| compound | symmetry | case | functional | remark | result |
|---|---|---|---|---|---|
| 4H-SiC | P63mc | F on C's site, 4H polytype, charge +1, Cs symmetry, atom: the defect's F, with 2 Si as neighbours | RPBE at r²SCAN's lattice | - | Einstein wavenumber ν̃_E in the stiffest direction with the remaining atoms held fixed 350 cm^-1 |
| monoclinic HfO2 | P21/c | C on O's site next to C on O's site, charge -2, at a 4-fold site of O and a 3-fold site of O, C1 symmetry, atom: one of the defect's two C, with 1 C and 4 Hf as neighbours | DFT-r2SCAN | - | Einstein wavenumber ν̃_E in the stiffest direction with the remaining atoms held fixed 766 cm^-1; single-atom vibrational frequency along the axis of intermediate stiffness with all other atoms frozen 749 cm^-1; Einstein wavenumber along the softest principal axis (all other atoms fixed) 557 cm^-1 |
| α-quartz silica | - | aluminum substitutional on silicon (Al_Si), charge -1, C2 symmetry, atom: the defect's Al, with 4 O as neighbours | RPBE at r²SCAN's lattice | - | Einstein wavenumber ν̃_E in the stiffest direction with the remaining atoms held fixed 559 cm^-1 |
| beta-Si3N4 | P63/m | O on N's site next to Si on N's site, charge -2, C1 symmetry, atom: the defect's O, with 2 Si as neighbours | DFT-r2SCAN | - | Einstein wavenumber ν̃_E in the stiffest direction with the remaining atoms held fixed 951 cm^-1; single-atom vibrational frequency along the axis of intermediate stiffness with all other atoms frozen 529 cm^-1; Einstein wavenumber along the softest principal axis (all other atoms fixed) 401 cm^-1 |
| diamond cubic silicon | Fd-3m | nitrogen-carbon pair (N_i–C_i), charge 0, Cs symmetry, atom: the defect's C, with 3 Si as neighbours | DFT-r2SCAN | - | Einstein wavenumber ν̃_E in the stiffest direction with the remaining atoms held fixed 1008 cm^-1; single-atom vibrational frequency along the axis of intermediate stiffness with all other atoms frozen 637 cm^-1; Einstein wavenumber along the softest principal axis (all other atoms fixed) 316 cm^-1 |
| monoclinic zirconia | P21/c | carbon-carbon pair (C_O–C_O), charge +2, at a 3-fold site of O, C1 symmetry, atom: the other of the defect's two C, with 1 C and 3 Zr as neighbours | DFT-r2SCAN | the structure may be metastable in r2SCAN | Einstein wavenumber ν̃_E in the stiffest direction with the remaining atoms held fixed 1375 cm^-1; single-atom vibrational frequency along the axis of intermediate stiffness with all other atoms frozen 435 cm^-1; Einstein wavenumber along the softest principal axis (all other atoms fixed) 380 cm^-1 |